rev-vdW-DF2 run on the reaction IrCp(CO)2(g) + 10 HCOOH(g) → Ir(s) + 17 CO(g) + 15/2 H2(g) + 5 H2O(g) (remark: this method missed its lab check, putting depositions too far uphill) finished: electronic energy of reaction = 16.77 eV, Gibbs free energy of reaction at 200 °C and 1 bar partial pressure of each gas = 1.76 eV, Gibbs free energy of reaction at 300 °C and 1 bar partial pressure of each gas = -0.86 eV, Gibbs free energy of reaction at 400 °C and 1 bar partial pressure of each gas = -3.48 eV
PBE0-D3(BJ) run on gaseous CH3NH2 finished: nearest-neighbor C-H distance = 1.090 Å, maximum carbon–hydrogen bond distance = 1.10 Å, C-N bond length = 1.45 Å, N-H bond length = 1.01 Å
r²SCAN+rVV10 run on fluorinated (-111) surface of monoclinic ZrO2 with 18.0 F atoms per nm², ligand transfer F* + GaCl3 → Cl* + GaFCl2, which hands Cl to a top Zr atom (originally bonded to 5 F and 3 O), periodic surface cell, 1.33 nm² in area (remark: other bonds change too; the starting site has a lower form; the surface is metastable, as it has a lower form) finished: change in zero-point energy from the adsorbed state to the transition state = -0.01 eV, ZPE(TS) − ZPE(separated reactants) = 0.01 eV, zero-point energy correction to the reaction energy, from separated reactants to separated products = -0.01 eV
HSE06 run on HfZrO4 in P21, N on O's site, an ordered alloy, on the 2a site with 2 Zr + 1 Hf + 1 O neighbours at a mean 2.21 Å finished: closest nitrogen–zirconium distance, charge state -1 = 1.99 Å, N dopant offset from the lattice site at q = -1 = 0.02 Å